Simulation summary

AFQMC on cohesion (against r²SCAN+rVV10) gives BaBS3 [P1] an AFQMC correction to the cohesive energy of -0.16 eV/atom.
AFQMC on cohesion (against r²SCAN) gives SrGeTeO6 [P312] an AFQMC correction to the cohesive energy of -0.03 eV/atom.
AFQMC on cohesion (against r²SCAN+rVV10) gives Sr3AsP2 [P-62m] an AFQMC correction to the cohesive energy of -0.24 eV/atom.
AFQMC on cohesion (against r²SCAN) predicts that InAsO4 [I41/a] has an AFQMC correction to the cohesive energy of 0.06 eV/atom.
AFQMC on cohesion (against r²SCAN+rVV10) gives Ba2Ca2Sb2O [I4/mmm] an AFQMC correction to the cohesive energy of -0.30 eV/atom.
AFQMC on cohesion (against r²SCAN) predicts that chalcopyrite CuInS2 has an AFQMC correction to the cohesive energy of 0.05 eV/atom.
AFQMC on cohesion (against r²SCAN) gives monoclinic AlNbO4 an AFQMC correction to the cohesive energy of 0.01 eV/atom.
AFQMC on cohesion (against r²SCAN) gives Na3AsS4 [I-43m] an AFQMC correction to the cohesive energy of 0.10 eV/atom.
AFQMC on cohesion (against r²SCAN) predicts that SnSiO4 [I-4] has an AFQMC correction to the cohesive energy of 0.01 eV/atom.
AFQMC on cohesion (against r²SCAN) gives Li4WO5 [I4] an AFQMC correction to the cohesive energy of 0.03 eV/atom.
AFQMC on cohesion (against r²SCAN) gives α-Zr2N2S an AFQMC correction to the cohesive energy of 0.23 eV/atom.
AFQMC on cohesion (against r²SCAN+rVV10) predicts that Al2CS [I-42d] has an AFQMC correction to the cohesive energy of -0.11 eV/atom.
AFQMC on cohesion (against r²SCAN) gives Li3OCl [Pm-3m] an AFQMC correction to the cohesive energy of 0.08 eV/atom.
AFQMC on cohesion (against r²SCAN+rVV10) predicts that CsCdAs [P4/nmm] has an AFQMC correction to the cohesive energy of -0.19 eV/atom.
AFQMC on cohesion (against r²SCAN) predicts that Li3Ca2SbO6 [C2/m] has an AFQMC correction to the cohesive energy of -0.03 eV/atom.
AFQMC on cohesion (against r²SCAN) predicts that GeAs [R3m] has an AFQMC correction to the cohesive energy of 0.10 eV/atom.
AFQMC on cohesion (against r²SCAN) gives Sr2ZnMoO6 [I4/m] an AFQMC correction to the cohesive energy of -0.04 eV/atom.
AFQMC on cohesion (against r²SCAN) predicts that Rb2KSbF6 [Fm-3m] has an AFQMC correction to the cohesive energy of 0.01 eV/atom.
AFQMC on cohesion (against r²SCAN) predicts that BaMg2Cl6 [P-31m] has an AFQMC correction to the cohesive energy of 0.05 eV/atom.
AFQMC on cohesion (against r²SCAN) gives RbAlO2 [Fd-3m] an AFQMC correction to the cohesive energy of 0.01 eV/atom.
AFQMC on cohesion (against r²SCAN) predicts that Mg4TeSe2S [I-42m] has an AFQMC correction to the cohesive energy of 0.02 eV/atom.
AFQMC on cohesion (against r²SCAN) predicts that Al2GeS [I-42d] has an AFQMC correction to the cohesive energy of 0.07 eV/atom.
AFQMC on cohesion (against r²SCAN+rVV10) gives NaInSe2 [R-3m] an AFQMC correction to the cohesive energy of -0.08 eV/atom.
AFQMC on cohesion (against r²SCAN) gives BaGe6N8 [Imm2] an AFQMC correction to the cohesive energy of 0.09 eV/atom.